Computed values

Compound	Symmetry	Method	Elastic constant C44 [GPa]	ν_VRH
MgZrIrTl	F-43m	HSE06	83.59	0.370